PBE gives Sc5YN6 in P2/m (remark: doubtful: it includes the strain energy of another functional's geometry) an E_f of -1.88 eV atom⁻¹.

rev-vdW-DF2 gives W2MoGe3Si3 in Cm (+1.5% biaxial strain in the (001) plane) (remark: doubtful) a D(E) averaged from about 0.2 eV below to about 0.2 eV above E_F of 0.166 states/eV per atom.